Calculated properties

Formula & Space group & Case & Theory & Result \\
\hline
TiBiKO4 & P21/c & - & r2SCAN+rVV10 & crystallographic density D_x 6.00 g/cc; E_hull (compound itself excluded from the hull) -2 meV per atom; cohesive energy 5.21 eV/atom \\
ordered SrSn0.5Ge0.5O3 & I4/m & - & DFT-r2SCAN & crystallographic density D_x 6.35 g/cc; E_hull (compound itself excluded from the hull) 45 meV per atom; cohesive energy 5.23 eV/atom \\
MgPb2CaO6 & R3 & neutral O vacancy (VO) & r2SCAN with the RPA's correction & RPA-corrected E_f(V_O) 2.73 eV \\
Ta3InCdHgTl2O14 & P-1 & - & r2SCAN+rVV10 & calculated smallest direct band-gap energy E_g,dir 1.18 eV \\